Calculated properties

r2SCAN gives Sc2Ta [C2/m, #12] an unscreened free-electron (Drude) plasma energy of 2.28 eV, a lowest bare plasma energy over all polarisations of 1.80 eV, a lowest plasmon energy of 15.44 eV, a solar absorptance of an opaque sample of 42 %, a visible light transmittance of a 10 nm film of 17 % and a width of the photon-energy range with hyperbolic dispersion of 0.00 eV.
r2SCAN gives Ba3Cu2Al9 [Immm, #71] an unscreened free-electron (Drude) plasma energy of 2.87 eV, a lowest bare plasma energy over all polarisations of 2.41 eV, a lowest plasmon energy of 11.59 eV, a solar absorptance of an opaque sample of 40 %, a visible light transmittance of a 10 nm film of 17 % and a width of the photon-energy range with hyperbolic dispersion of 0.00 eV.
r2SCAN predicts that Ba2Al7Ge [P-4m2, #115] has an unscreened free-electron (Drude) plasma energy of 4.33 eV, a lowest bare plasma energy over all polarisations of 1.52 eV, a lowest plasmon energy of 12.17 eV, a solar absorptance of an opaque sample of 39 %, a visible light transmittance of a 10 nm film of 15 % and a width of the photon-energy range with hyperbolic dispersion of 0.04 eV.
r2SCAN predicts that La5MgGa4 [P4/mmm, #123] has an unscreened free-electron (Drude) plasma energy of 2.74 eV, a lowest bare plasma energy over all polarisations of 2.12 eV, a lowest plasmon energy of 12.24 eV, a Q_LSP (−ε′/ε″) at 633 nm of 0.17, a solar absorptance of an opaque sample of 37 % and a visible light transmittance of a 10 nm film of 19 %.
r2SCAN predicts that NbRhZn [P63/mmc, #194] has an unscreened free-electron (Drude) plasma energy of 5.80 eV, a lowest bare plasma energy over all polarisations of 5.24 eV, a lowest plasmon energy of 14.37 eV, a solar absorptance of an opaque sample of 37 %, a visible light transmittance of a 10 nm film of 14 % and a width of the photon-energy range with hyperbolic dispersion of 0.00 eV.
r2SCAN+rVV10 predicts that La4GaSe3 [Pm-3m] has an unscreened free-electron (Drude) plasma energy of 2.87 eV, a lowest plasmon energy of 11.94 eV, a Q_LSP (−ε′/ε″) at 633 nm of 0.03, a solar absorptance of an opaque sample of 54 %, a visible light transmittance of a 10 nm film of 52 % and an average interband contribution to Im(ε) in the 800–2500 nm range of 23.
r2SCAN gives Mg7Ga2Al2 [P-1] an unscreened free-electron (Drude) plasma energy of 5.19 eV, a lowest bare plasma energy over all polarisations of 4.79 eV, a lowest plasmon energy of 12.47 eV, a Q_LSP (−ε′/ε″) at 633 nm of 0.83, a solar absorptance of an opaque sample of 23 % and a visible light transmittance of a 10 nm film of 13 %.
r2SCAN gives La4Pd3Si [Pmm2, #25] an unscreened free-electron (Drude) plasma energy of 3.02 eV, a lowest bare plasma energy over all polarisations of 1.54 eV, a lowest plasmon energy of 11.58 eV, a Q_LSP (−ε′/ε″) at 633 nm of 0.14, a solar absorptance of an opaque sample of 45 % and a visible light transmittance of a 10 nm film of 31 %.
r2SCAN predicts that LaNiIrAs2 [P4/nmm, #129] has an unscreened free-electron (Drude) plasma energy of 4.05 eV, a lowest bare plasma energy over all polarisations of 2.44 eV, a lowest plasmon energy of 16.59 eV, a solar absorptance of an opaque sample of 47 %, a visible light transmittance of a 10 nm film of 43 % and a width of the photon-energy range with hyperbolic dispersion of 0.00 eV.
r2SCAN predicts that Nb3NiRu2 [Cmmm, #65] has an unscreened free-electron (Drude) plasma energy of 2.82 eV, a lowest bare plasma energy over all polarisations of 2.13 eV, a lowest plasmon energy of 14.12 eV, a solar absorptance of an opaque sample of 39 %, a visible light transmittance of a 10 nm film of 15 % and a width of the photon-energy range with hyperbolic dispersion of 0.00 eV.
r2SCAN predicts that Ca2C2At [C2/c, #15] has an unscreened free-electron (Drude) plasma energy of 2.17 eV, a lowest bare plasma energy over all polarisations of 1.53 eV, a lowest plasmon energy of 1.81 eV, an optical transparency window width ΔE above the plasmon of 0.17 eV, a solar absorptance of an opaque sample of 76 % and a visible light transmittance of a 10 nm film of 80 %.
r2SCAN gives La2PtGa [P21/m, #11] an unscreened free-electron (Drude) plasma energy of 3.12 eV, a lowest bare plasma energy over all polarisations of 2.61 eV, a lowest plasmon energy of 12.26 eV, a Q_LSP (−ε′/ε″) at 633 nm of 0.52, a solar absorptance of an opaque sample of 41 % and a visible light transmittance of a 10 nm film of 38 %.
r2SCAN gives BaPd2SnAs [P4/nmm, #129] an unscreened free-electron (Drude) plasma energy of 4.57 eV, a lowest bare plasma energy over all polarisations of 3.70 eV, a lowest plasmon energy of 12.30 eV, a Q_LSP (−ε′/ε″) at 633 nm of 0.67, a solar absorptance of an opaque sample of 41 % and a visible light transmittance of a 10 nm film of 54 %.
r2SCAN predicts that DyRhIn5 [P4/mmm, #123] has an unscreened free-electron (Drude) plasma energy of 4.94 eV, a lowest bare plasma energy over all polarisations of 4.18 eV, a lowest plasmon energy of 12.39 eV, a Q_LSP (−ε′/ε″) at 633 nm of 0.04, a solar absorptance of an opaque sample of 39 % and a visible light transmittance of a 10 nm film of 18 %.
r2SCAN gives Mo2Ga2C [P63/mmc, #194] an unscreened free-electron (Drude) plasma energy of 3.55 eV, a lowest bare plasma energy over all polarisations of 1.38 eV, a lowest plasmon energy of 19.10 eV, a solar absorptance of an opaque sample of 46 %, a visible light transmittance of a 10 nm film of 17 % and a width of the photon-energy range with hyperbolic dispersion of 0.26 eV.
r2SCAN gives Ca4AgGa [P4/mmm] an unscreened free-electron (Drude) plasma energy of 4.28 eV, a lowest plasmon energy of 10.14 eV, a Q_LSP (−ε′/ε″) at 633 nm of 1.7, a solar absorptance of an opaque sample of 29 %, a visible light transmittance of a 10 nm film of 56 % and a width of the photon-energy range with hyperbolic dispersion of 0.00 eV.